Computed values

When the etch step CF4(g) → CF2 (on 1 O) + 2 F (each on 1 Al), with the surface's O-Al formed, and O-Al parted (CF4 breaking its C-F bond) on bare α-Al2O3(0001) (1.37 nm² cell) is calculated with RPBE//r²SCAN+rVV10 (remark: not checked against measurements), the adsorption energy before reaction (negative if bound) is 0.12 eV and the reaction energy (from the separated reactants to the product) is -2.01 eV.
We ran LAK on r²SCAN geometries on an In atom (neighbours O at 2.01, 2.07, 2.08 and 2.13 Å; nearest metal In at 3.42 Å; 2.41 Å from the defect) at an O vacancy (charge +2; the missing O was bonded to 4 In; nearest metals In at 2.4 Å, In at 2.4 Å, In at 2.6 Å, In at 2.7 Å and In at 3.6 Å) in non-crystalline In-Zn oxide of metal composition In:Zn = 5:1 (remark: such values missed their lab check, which had only other elements; a learned potential made the glass) and found that its quadrupole coupling C_Q of ¹¹⁵In is -254 MHz and its field-gradient asymmetry η is 0.81.
We ran DD-PBE0 on HSE06 geometries on Pt_Zr in monoclinic ZrO₂ (charge +1, spin 1/2, about C1 symmetry, nucleus: O with 1 Pt at 2.00 Å and 3 Zr at 2.18 to 2.34 Å, 3.93 Å from the atom with the most spin) and found that its isotropic ¹⁷O hyperfine coupling a is 1.32 MHz, its axial ¹⁷O hyperfine coupling b (A∥ = a + 2b) is -5.33 MHz, its quadrupole coupling eQVzz/h of ¹⁷O is -6.09 MHz and its net spin on the atom (in its Voronoi cell) is 0.020 electrons.
When the reaction Si3H8* → SiH3SiH2* + SiH3* on Si-terminated tetragonal MoSi2(112) precovered with 2.4 (CH3)3CN per nm² (1.65 nm² cell) is calculated with rev-vdW-DF2 (remark: this method missed its lab check on clean surfaces' barriers; the barrier may be too high, as the path starts above the reactants' lowest state; the layer rearranges into a higher form than its reference, and a lower one may exist; only an estimate, as no saddle converged; the clean surface's cell may differ in width), the energy of the transition state less that on the clean surface, both relative to the gas is 1.15 eV.
When diffusion of hydrogen along the Σ5 (310)[001] symmetrical tilt grain boundary in body-centered cubic molybdenum is calculated with GGA-PBEsol (remark: the same calculation in r2SCAN missed its lab check), the segregation energy from its most stable site in bulk Mo (negative if bound) is -0.85 eV.
When the band of the N-C stretch of CH2 bonded to C and N (mixed with the N-C stretch of CH3 bonded to N; one mode per cell) at the reacting site after the step (O)2Hf(NEtMe)2* + H2O → (O)2Hf(NEtMe)(OH)* + HNEtMe (earlier: Hf(NEtMe)4 binds at O-H and loses NEtMe as HNEtMe, then the grafted group loses NEtMe as HNEtMe to another O-H) on a-SiO₂ surface at a coverage of 4.1 OH/nm² (1.5 nm² surface cell) is calculated with GGA-PBEsol (remark: not checked against measurements; one small patch, and a learned potential made the glass; the product may have lower forms; rough, from few k-points), the infrared intensity (per cell, summed over both in-plane directions) is 72 km/mol.
When the reaction Si-O + CH3OH → Si-OCH3 + H-O of one molecule with one Si-O bond in methyl-terminated OSG (SiCOH) with Me/Si = 1.0 (Si₂₂C₂₂O₃₃H₆₆ cell) (attack at the Si of one SiO3C1 unit, 1.63 Å bond picked for low saddle-point energy, leaving O shared by 2 Si with a bridging angle of 132°) is calculated with PBE0-D3(BJ) on r²SCAN+rVV10 geometries (remark: the glass is a bond-switching model; the highest of 2 saddles), the calculated gap of the cell at Γ (at the transition state) is 7.33 eV.
We ran r²SCAN+rVV10 on Si2H6 adsorbed on fluorinated rutile SnO2(110), with 4.7 terminal F and 4.7 bridging F per nm² (coverage 0.78 per nm², reacted: split into SiH2F (with F from the surface, on F) and SiH4 (unbound), 1 Si-H and 1 Si-Si bonds opened and 1 Si-H bond formed) (remark: not checked against measurements; electrons probably enter the slab's conduction band, so it's sensitive to the cell and method; depends on the slab's thickness; other products may be lower) and found that its reactive adsorption energy from the gas (negative if exothermic) is -1.93 eV.
We ran ωB97M-V//r²SCAN+rVV10 on SiF₄ adsorbed on the clean m-HfO₂(001) surface (undissociated, 0.95 molecules/nm²) (remark: not checked against measurements; the surface is metastable, as it has a lower form; at best metastable, as a reacted form is lower in r2SCAN+rVV10; a bond of the surface opens) and found that its adsorption energy (negative if bound) is -2.60 eV.
We ran r²SCAN+rVV10 on the HCOOH adsorption complex on clean Al(111) (undissociated, 0.91 molecules/nm²) and found that its shortest bond from adsorbate C to surface Al is 2.09 Å, its shortest bond from adsorbate O to surface Al is 1.80 Å, its largest change in C-O bond length on adsorption is 0.215 Å, its largest change in C-H bond length on adsorption is -0.003 Å and its largest change in O-H bond length on adsorption is 0.001 Å.
We ran PBEsol on HSE06 geometries on As on Ga's site next to B on Ga's site in zinc-blende GaAs (F-43m) (charge +1, spin 1/2, about Cs symmetry, nucleus: As with 3 Ga at 2.46 to 2.47 Å and 1 As at 2.57 Å, 4.5 Å from the atom with the most spin) (remark: the isotropic part lacks core polarization; in a test radical the isotropic part was over 25% off the all-electron value) and found that its isotropic ⁷⁵As hyperfine coupling a is 185 MHz and its axial ⁷⁵As hyperfine coupling b (A∥ = a + 2b) is 58.7 MHz.
We ran ωB97X-D3(BJ) on the product complex of the gas-phase protolysis RuOF4 + HN(CH3)2 → RuO(N(CH3)2)F3 + HF (singlet) and found that its H-F distance (bond that the reaction forms) is 0.94 Å and its H-F Mayer bond order (bond that the reaction forms) is 0.92.
When Ir on Y's site in rhombohedral YOF (R-3m) is calculated with r²SCAN, the Bader charge of the Ir atom (defect charge +4) is 2.44 e, the Bader charge of the Ir atom (defect charge +3) is 2.26 e, the Bader charge of the Ir atom (defect charge +2) is 2.01 e, the Bader charge of the Ir atom (defect charge +1) is 1.77 e, the Bader charge of the Ir atom (defect charge 0) is 1.31 e and the Bader charge of the Ir atom (defect charge -1) is 0.92 e.
When incoming N atom adsorbed on Ir(211) with 9.1 NH per nm² already on the surface (supercell area of 1.09 nm²) is calculated with r²SCAN+rVV10//rev-vdW-DF2 (remark: the same calculation in rev-vdW-DF2 missed its lab check on clean surfaces), the formation energy (against NH3(g) and H2(g)) is 1.54 eV and the change in adsorption energy from the clean surface (positive if weaker) is 1.32 eV.
We ran HSE06 ΔSCF on a Zn atom (bonded to 3 O at 1.84 to 2.02 Å; 2.2 Å from the defect's centre; 7.0 Å into the amorphous In3GaZn2O8 from the other interface) at an O vacancy (charge +2; 6.8 Å into the amorphous In3GaZn2O8 from the interface) in a stack of amorphous Al2O3 on amorphous In3GaZn2O8 (remark: atoms' shifts narrowly missed their lab check; one small model of the interface; includes a wider rearrangement of the stack; an unsure alignment) and found that its core-level Zn 2p binding-energy shift (relative to the same atom without the defect) is 1.23 eV.
When the reaction O-H* + O-Zr(C5H5)(NMe2)2* → (O)2Zr(C5H5)(NMe2)* + HNMe2 (later ligand exchange; following O-H* + ZrCp(NMe2)3 → O-Zr(C5H5)(NMe2)2* + HNMe2; the grafted Zr is bonded to one O and one OH of the surface) on hydroxylated hexagonal La₂O₃(0001) surface with 10.0 OH/nm² (1.20 nm² supercell) is calculated with RPBE//r²SCAN+rVV10 (remark: not checked against measurements; may be largely strain; other bonds change too), the reaction energy (to the separated products) is -0.53 eV, the reaction energy (to the adsorbed products, before desorption) is -0.01 eV and the desorption energy of the gaseous product is -0.52 eV.
We ran r²SCAN on Br bound to a monovacancy in Cu (Fm3̄m) (bromine with 12 Cu in its first coordination shell) and found that its vibrational energy ħω of Br in the fixed host (lowest of three modes) is 13 meV, its vibrational energy ħω of Br in the fixed host (middle of three modes) is 13 meV and its vibrational energy ħω of Br in the fixed host (highest of three modes) is 13 meV.
When the reaction Ti-O + H2 → Ti-H + H-O of one molecule with one Ti-O bond in non-crystalline SrTiO₃ (at one 1.98 Å bond between the attacked Ti (bonded to 5 O) and the leaving O (bonded to 3 Ti and 1 Sr, at 96°, 107° and 156° to the bond), selected for its low transition state) is calculated with r²SCAN+rVV10 (remark: this method missed its lab check on reaction energies; a learned potential made the glass; other bonds change too; the search is unsure in glasses with a metal; reducing the cations instead may be far more favourable; the attacked bond doesn't fully break), the reaction energy (from the free gas and the empty glass, negative if favourable) is 0.24 eV.
When the CF₂C(O)CHC(CF₃)O* → CF₂C(O)CC(CF₃)O* + H* step on a η2-CuAl(001) slab with Al/Cu termination, Miller indices referred to axes b < c < a is calculated with rev-vdW-DF2 (remark: this method missed its lab check), the activation barrier from the adsorbed reactant is 1.71 eV.
When the reaction NH3* → NH2* + H* on Rh(211) precovered with 1.7 hfac per nm² (1.78 nm² cell, hfac: hexafluoroacetylacetonate) is calculated with RPBE//rev-vdW-DF2 (remark: not checked against measurements; the layer has a lower arrangement that the search missed; the search may have missed a lower arrangement of the layer), the reaction energy (each species adsorbed separately) is 0.01 eV.
We ran scalar-relativistic LDA on an isolated system of one neutral tantalum atom and one neutral lead atom (lowest state found, referenced to the free atoms) (remark: not checked against measurements) and found that its interaction energy (1 Å apart) is 338.5 eV and its interaction energy (1.1 Å apart) is 216.2 eV.
We ran PBEsol ΔSCF on r²SCAN+rVV10 geometries on a C atom (in C2H6Ga; bonded to 3 H and Ga) of reacted GaMe3 (split into C2H6Ga (on Al and F) and CH3 (on Al)) on AlN(0001), with three F for every four top Al atoms (coverage 1.00 per nm²) (remark: its lab check passed, but had no case like this; the slab has an unscreened polarization field; the slab's own field lowers the top's lines by roughly 0.55 eV against the substrate's; other products may be lower) and found that its core-level C 1s binding energy (from the vacuum level of the adsorbate-free surface, calibrated to one measured line) is 290.05 eV.
We ran ωB97X-D3(BJ) on gaseous Fe(CO)4(NMe3) (name: tetracarbonyl(trimethylamine)iron) and found that its Hirshfeld charge on the Fe atom is -0.07 e, its least positive Hirshfeld charge on one carbonyl ligand is -0.07 e, its most positive Hirshfeld charge on one carbonyl ligand is 0.00 e and its Hirshfeld charge on the trimethylamine ligand is 0.28 e.
When C-site vacancy at the core of the Si-core basal 90° partial (Shockley type) in SiC (P6₃mc) (4H polytype, Burgers vector 1/3⟨1-100⟩, line along ⟨11-20⟩, glide plane (0001), core structure: glide set, with the single-period reconstruction, one defect per 12.3 Å of line) is calculated with dielectric-dependent r²SCAN hybrid on r²SCAN geometries (remark: the same calculation in r2SCAN missed its lab check in Si; may include the metastable core's own relaxation), the binding energy to the dislocation (positive if they attract, Fermi level at mid-gap, charge 0 at the core and +2 in the bulk) is 2.77 eV.
We ran optB88-vdW//rev-vdW-DF2 on the surface reaction MoO₂Cl₂_ad → MoOCl₂_ad + O_ad on Si-terminated Mo₃Si(110) in the presence of 7.4 coadsorbed Cl per nm² (supercell area of 1.35 nm²) (remark: the same calculation in rev-vdW-DF2 missed its lab check on clean surfaces' barriers; the layer rearranges into a higher form than its reference, and a lower one may exist) and found that its activation barrier from the adsorbed reactant is 0.37 eV and its energy of the transition state less that on the clean surface, both relative to the gas is 1.71 eV.
We ran HSE06 on r²SCAN geometries on a Zn atom (bonded to 4 O; 2.08 Å from the defect) at an O vacancy (charge 0; the missing O was bonded to 2 In and 2 Zn; nearest metals In at 1.7 Å, In at 2.0 Å, Zn at 2.1 Å, Zn at 2.5 Å and In at 3.6 Å) in amorphous In-Zn oxide (In:Zn = 1:1) (remark: such values missed their lab check; a learned potential made the glass) and found that its quadrupole coupling C_Q of ⁶⁷Zn is 26.2 MHz.
When the Va_Sc–Hᵢ pair in cubic Sc₂O₃ (Ia3̄) (charge 0, on the Sc site with 6 O at 2.08 to 2.16 Å, atom: O with 1 O at 1.51 Å and 3 Sc at 2.17 to 2.31 Å, 4.3 Å from the defect) is calculated with r²SCAN ΔSCF (remark: such values missed their lab check), the initial-state part of the O 1s shift (relative to the perfect crystal) is 2.79 eV.
When a Ga atom (bonded to 5 O at 1.85 to 2.10 Å) in amorphous In-Ga oxide (In:Ga = 1:1) (defect-free, quenched sample 7) is calculated with LAK on r²SCAN geometries (remark: such values missed their lab check; a learned potential made the glass), the quadrupole coupling C_Q of ⁷¹Ga is -18.1 MHz.
We ran LC-ωPBE-D3(BJ)/SMD//B3LYP-D4 on the Si-N cleavage reaction in silicon nitride wet etching by aqueous OH⁻ (model cluster SiF₃-NHSiH₃) (etchant 1 mol dm⁻³, 1 additional explicit solvent water, associative mechanism) (remark: this method missed its lab check; with so few waters the barrier may be far off; ωB97M-V's Si-N barriers are far below those from measured etch rates) and found that its Gibbs energy barrier at 25 °C (largest rise from the reactants or any minimum reached first) is 70.7 kJ/mol and its log10 of the Eyring rate per bond in s⁻¹ (25 °C, 1 mol/L of etchant) is 0.4.
We ran CCSD(T)//ωB97X-D3(BJ) on the gas-phase protolysis BHBr2 + H2 → BH2Br + HBr and found that its reaction enthalpy at 298 K is 65.3 kJ/mol.
We ran r²SCAN on an O atom (bonded to 2 In and 2 Zn; 3.51 Å from the defect) at an O vacancy with one H 3.0 Å away (charge -1; as H on metal; the missing O was bonded to 1 In, 1 Ga and 1 Zn; the metals nearest to the vacant site are Zn at 1.6 Å, In at 2.0 Å, Ga at 2.5 Å, Zn at 3.1 Å and Zn at 3.5 Å) in a-InGaZnO₄ obtained at a quenching rate of 270 K ps⁻¹ (remark: not checked against measurements; a learned potential made the glass; it may ionize in a larger cell; metals trap two of the electrons, and in HSE06 such forms are almost never as stable as charge +1; includes a lasting rearrangement of the glass; without the cell's charged background, about 0.2 eV higher per unit of positive charge; with the core hole its sign may differ) and found that its initial-state O 1s binding-energy shift (relative to its element's mean in the defect-free film) is -0.19 eV and its initial-state O 1s binding-energy shift (relative to the same atom without the defect) is -0.25 eV.
When the Ti₅Si₃ film grown by thermal ALD from sequential Ti(CH₃)Cl₃ and SiH₄ exposures, in that order, on Si/Ti-terminated Ti₅Si₃(0001) (doses: 10 Pa for 2 s then 100 Pa for 10 s, with 5 s purges) is calculated with a mean-field microkinetic model on optB88-vdW//rev-vdW-DF2 (worse than guessing on published processes) (remark: this model missed its lab check; growth from the precursor alone may be false; the model has no sink for the precursor's carbon, so any that stays limits growth; saturation is unsure, as dense layers rebuild the surface; no growth of Ti5Si3, with solid SiC favoured; that may be false, as this functional puts deposition too far uphill), the net Si growth per cycle (300 °C) is 0.00 atoms/nm², the net Ti growth per cycle (300 °C) is 0.00 atoms/nm², the net Si growth per cycle (400 °C) is 0.00 atoms/nm² and the net Ti growth per cycle (400 °C) is 0.00 atoms/nm².